DFT results

[mBEEF] rock-salt YS(001) surface, thickness t = 10.9 Å: theoretical E_gap = 0.00 eV [lab value: bulk YS (Fm-3m): band gap 0 eV (a metal, no gap)]